1. alpha-SnO (space group P4/nmm), B on O's site, with the pure elements as reservoirs: r2SCAN+rVV10 with HSE06 band edges (remark: an unsure finite-size correction; not checked against measurements) formation energy ΔEf with the Fermi level at the center of the bandgap 6.51 eV, most stable charge state with the Fermi level at midgap 2 e
2. Ca-doped m-ZrO2 (P21/c), 3.12 cat% Ca, with 1.56% compensating O vacancies, coherent with the (111) plane of the polar phase at +1% biaxial strain, in its own most stable orientation, one SQS supercell (Zr31CaO63): HSE06 on r2SCAN+rVV10 geometries (remark: not checked against measurements) highest occupied level relative to that of the polar Pca2_1 film, aligned at the anions -0.16 eV, CBM relative to the polar Pca21 film's CBM, anion-aligned -0.07 eV